According to DFT-r2SCAN, MnOsF6 (R-3) has a site magnetic moment (max.) of 4.15 μB and a μ0M of 0.33 T.

At the DFT-r2SCAN level, orthorhombic CrFeNi2 (Pmma) shows a formation enthalpy of -0.02 eV atom⁻¹.

According to r2SCAN+D4, triclinic H3MoO4 (P1) has a density of 3.52 g/cm^3.

According to DFT-r2SCAN, monoclinic As2Eu2O7 (C2/m) (remark: the magnetic order is undecided) has a total magnetic moment per atom of 1.26 μB per atom.